Simulation summary

Crystal  Symmetry  Functional  Result
LaMg3Bi3  #176  r²SCAN+rVV10 shifted to the HSE06 gap  calculated absorption threshold measured from the band-gap energy 0.36 eV; photon energy hν at the 10 per micron onset of direct absorption 1.23 eV; direct optical absorption coefficient α at λ = 589 nm 49 per μm; maximum theoretical PV efficiency for a 0.5-micrometer-thick absorber (direct absorption only) 19.4 %
WSe6ICl6  #2  r²SCAN+U+rVV10 shifted to the HSE06 gap  n (λ = 589 nm, E at 30° to a) 2.52; index of refraction at 589 nm for light polarized 25° from the c-axis 2.66; index of refraction at 43° to the b-axis for a wavelength of 589 nm 3.38
InAl2CrS6  #15  r2SCAN meta-GGA  calculated minimum direct band gap 1.49 eV
Y2ScIn9  #123  r2SCAN meta-GGA  mean imaginary dielectric constant ε₂ due to interband transitions at wavelengths of 800 to 2500 nm 36